Calculated properties

* ordered Hf0.2Zr0.2Ti0.6N (space group Imm2, #44): PET-OMat-S (machine-learned potential) Voigt–Reuss–Hill shear modulus 143.2 GPa, Hill Young's modulus E_H 361.6 GPa
* BaSr2Zr3O9 (space group P-3m1): mBJ calculated band gap E_g 4.25 eV
* Ti3Al3C5 (space group P6_3/mmc, #194): SevenNet-0 (machine-learned potential) (remark: without LO-TO splitting) highest-frequency Γ mode without LO–TO splitting 785 cm⁻¹
* tetragonal rutile SnO2, -2% uniaxial strain along [100]: PBE+D3 effective mass of electrons 0.17 m₀ [experimental value: unstrained SnO2 (P42/mnm): electron mass 0.3 m_e (density-of-states)]